1. rhombohedral Se in R-3, P = 2 GPa: HSE06+D3 volume change -14.98 %
2. V<sub>2</sub>Fe in P-3m1, P = 5 GPa: r²SCAN volume change -1.999 %
3. Zr<sub>2</sub>N<sub>2</sub>Se in P6<sub>3</sub>/mmc, P = 12 GPa: HSE06 volume change -6.196 %
4. Co2NiAl in P4/mmm, at 12 GPa: r²SCAN volume change -5.449 %
5. Si2C3 in I-4m2, at 2.5 GPa: r²SCAN volume change -1.001 %
6. GeSi2 in P-3m1, at 1.5 GPa: r²SCAN volume change -1.611 %
7. NaAlAsH in P6<sub>3</sub>mc, P = 3 GPa: r²SCAN volume change -7.006 %
8. CsKBr<sub>2</sub> in R-3m, P = 1 GPa: HSE06 volume change -6.646 %
9. ZnSiN<sub>2</sub> in R-3m, P = 6 GPa: GGA-PBEsol volume change -2.258 %
10. LiO in P42/mnm, at 10 GPa: HSE06 volume change -15.53 %
11. B<sub>2</sub>PSb in R3m, P = 4 GPa: r²SCAN volume change -2.899 %
12. Al<sub>2</sub>B<sub>3</sub>N<sub>5</sub> in R3m, P = 5 GPa: r²SCAN volume change -1.707 %
13. ScLaPt<sub>2</sub>Al<sub>2</sub> in P-3m1, P = 4 GPa: r²SCAN volume change -3.688 %
14. GaBAs<sub>2</sub> in R3m, P = 2.5 GPa: r²SCAN volume change -2.506 %
15. RuPb<sub>2</sub> in I4/mcm, P = 4.5 GPa: r²SCAN volume change -3.913 %
16. TiCoPtGa in I-4m2, P = 4 GPa: r²SCAN volume change -1.827 %
17. GaAl2PAs2 in P3m1, at 1 GPa: r²SCAN volume change -1.223 %
18. TiSiC2 in R3m, at 3 GPa: r²SCAN volume change -1.516 %
19. TiSi3C4 in P-4m2, at 16 GPa: r²SCAN volume change -6.525 %
20. Pd<sub>2</sub>Ni<sub>4</sub>ZnCd<sub>5</sub> in I4/mmm, P = 4.5 GPa: r²SCAN volume change -3.067 %
21. SiC in P-6m2, P = 4 GPa: r²SCAN+rVV10 volume change -9.404 %
22. GaAlO<sub>3</sub> in R3m, P = 2 GPa: rev-vdW-DF2 volume change -4.572 %
23. In<sub>6</sub>N<sub>3</sub>PAs<sub>2</sub> in P31m, P = 6 GPa: r²SCAN volume change -6.136 %
24. NaLi<sub>2</sub>BrI<sub>2</sub> in I4/mmm, P = 3 GPa: r²SCAN volume change -10.56 %
25. ε-TaN in P-62m, P = 6 GPa: r²SCAN volume change -1.757 %
26. BaO in P6<sub>3</sub>/mmc, P = 2 GPa: r²SCAN volume change -3.020 %
27. Fe<sub>2</sub>Co in I4/mmm, P = 4 GPa: r²SCAN volume change -1.928 %
28. Si<sub>4</sub>C<sub>3</sub>Ge in I-42m, P = 7.5 GPa: HSE06 volume change -3.914 %
29. MgHgTe<sub>2</sub> in P3m1, P = 4 GPa: r²SCAN volume change -8.175 %
30. TiSi2C3 in P3m1, at 20 GPa: r²SCAN volume change -8.079 %
31. chalcopyrite BeSiN<sub>2</sub>, P = 5 GPa: r²SCAN volume change -2.018 %
32. PdAuIn<sub>2</sub> in P4/mmm, P = 15 GPa: r²SCAN volume change -9.910 %